Computed values

copper dialuminide (I4/mcm), freestanding 3.96 nm thick membrane with (110) surface orientation, made, atomic layers: 37, termination: Al on both faces, as-cut spacing to next Al layer: 1.35 Å, temperature: 300 K, transport direction: [001], projection: atomic spheres | r2SCAN meta-GGA | relative surface-state contribution to the ballistic conductance (states with over 75% weight within 5 Å of the surface): 0.0 %
ruthenium aluminide (Pm-3m), freestanding 2.95 nm thick membrane with (110) surface orientation, made, slab of 14 atomic layers, ordered O adlayer (7.9 atoms/nm²) on the top surface, 300 K, transport along [001], projected onto atomic spheres | r2SCAN meta-GGA (remark: magnetic here, unlike the bulk, perhaps spuriously; functionals differ widely on its moments) | relative surface-state contribution to the ballistic conductance (states with over 75% weight within 5 Å of the surface): 3 %